Computed values

GGA-PBEsol predicts that sodium iodide (NaI) (Fm-3m) has a long-wavelength transverse optical (TO) phonon frequency of 118 1/cm. Experimentally, it has a zone-centre TO phonon of 117 cm⁻¹ (infrared reflectivity oscillator fit).

GGA-PBE gives CsCl-type cesium bromide (Pm-3m) a long-wavelength transverse optical (TO) phonon frequency of 54.9 1/cm. In experiments on CsBr (Pm-3m), the zone-centre TO phonon is 73.26 cm⁻¹ (300 K).

PBE0 predicts that zinc-blende HgSe (F-43m) has a long-wavelength transverse optical (TO) phonon frequency of 118 1/cm. In experiments on it, the zone-centre TO phonon is 121 cm⁻¹ (cubic).

r2SCAN+D4 gives manganese(II,III) oxide (Mn3O4) (I41/amd) (remark: the highest polar mode's) a long-wavelength transverse optical (TO) phonon frequency of 592 1/cm.